First-principles data

PET-MAD-S 1.6 (machine-learned potential) gives Hg2Zn3S3Te2 (space group R3m) a volume of 25.5 Å³/atom.